- Ru3Co2Ni2 (R-3m, #166), (10-11) slab, t_film = 8.9 Å: r2SCAN average nearest-neighbor distance 2.498 Å, extent of the slab's atomic coordinates along the surface normal 8.305 Å, minimum interatomic distance 2.435 Å
- RhPt3 (Pm-3m, #221), (111) slab, t_film = 6.7 Å: r2SCAN average nearest-neighbor distance 2.730 Å, extent of the slab's atomic coordinates along the surface normal 4.531 Å, minimum interatomic distance 2.709 Å